DFT results

- ordered AlAs0.5Sb0.5 (P3m1): PET-MAD-S 1.6 (machine-learned potential) atomic volume 26 Å³ per atom
- Rb4Pd2Se3S (Cm): MACE-MPA-0 (machine-learned potential) K0 27 GPa
- MoAgNi2 (I4/mmm): PBEsol (remark: without LO-TO splitting) highest-frequency Γ mode without LO–TO splitting 228 1/cm
- VZn3Cu2 (P4/mmm): PET-MAD-S 1.6 (machine-learned potential) polycrystalline shear modulus in the Voigt-Reuss-Hill approximation 45.98 GPa, Young's modulus (Voigt–Reuss–Hill average) 122.9 GPa, second-order elastic constant C11 196.7 GPa, second-order elastic constant C12 61.23 GPa, second-order elastic constant C13 114.4 GPa, second-order elastic constant C33 155.6 GPa
- KNa2Sb (Fm-3m): PBEsol on HSE06 bands+SOC electron mobility (directional average, 300 K) 504.8 cm² V⁻¹ s⁻¹, one-third of the trace of the hole mobility tensor at 300 K 38.79 cm² V⁻¹ s⁻¹
- Al3GaP2As2 (Amm2), +1.6% strain along [100], no Poisson relaxation: r2SCAN+D3(BJ) static relative permittivity 11
- CdZnSeTe (P3m1), -4.5% (0001) biaxial strain: HSE06 unit-cell edge length a 4.136 Å, lattice constant c 14.72 Å, volumetric mass density 5.853 g/cc, average nearest-neighbor distance ⟨dNN⟩ 2.566 Å, shortest Se–neighbor distance in the first coordination shell 2.454 Å, distance from Se to its farthest first-shell neighbor 2.613 Å
- Hf2PdSi2 (Immm): PBEsol formation energy from the elements -0.9 eV atom⁻¹
- hexagonal CdS, +4.5% biaxial strain parallel to (0001), zero out-of-plane strain: Stillinger-Weber (force field) strain-induced change in total energy 44.76 meV/atom, average in-plane stress (σxx + σyy)/2 (tensile > 0) 5.926 GPa
- In3GaAsSb3 (R3m): PET-MAD-S 1.6 (machine-learned potential) atomic volume 32 Å³ per atom
- MoN (P6_3/mmc), +2.4% (11-20) biaxial strain: r2SCAN (11-20) out-of-plane strain -1.440 %
- Li5AgCu4 (Cmmm): r2SCAN atomic volume 14 Å³ per atom
- TaZrCrRu (P4mm): OFR2 net magnetic moment μ 0.2 μ_B/atom
- Ti5Te (Cmmm): SG4 formation energy from the elements -0.2 eV atom⁻¹
- NaInSnF6 (P312), -0.5% (0001) biaxial strain: HSE06 calculated minimum direct band gap 4.639 eV, strain-induced change in total energy 0.135 meV/atom, average in-plane stress (σxx + σyy)/2 (tensile > 0) -0.250 GPa
- V2MoZn (P4/nmm): PBEsol+SOC net magnetic moment μ 0.2 μ_B/atom